| crystal | symmetry | case | theory | remark | result |
|---|---|---|---|---|---|
| CuBe2BS4 | Pmn21, #31 | temperature: 300 | r²SCAN | - | lattice thermal conductivity in its best direction at 300 K by the Boltzmann equation in r2SCAN 19.55 W/(m K); mean lattice thermal conductivity with one isotope of each element at 300 K by the Boltzmann equation in r2SCAN 18.02 W/(m K); share of the heat-carrying phonons' scattering that is by four-phonon collisions at 300 K by the Boltzmann equation in r2SCAN 5.2 %; free path beyond which half of the heat is carried at 300 K by the Boltzmann equation in r2SCAN 311.2 nm; lattice thermal conductivity along a at 300 K by the Boltzmann equation in r2SCAN 17.65 W/(m K); lattice thermal conductivity along b at 300 K by the Boltzmann equation in r2SCAN 16.08 W/(m K) |
| HfTa7SbTeO25 | Amm2, #38 | (104) face | r²SCAN | may be polar | surface energy 1.0 J/m² |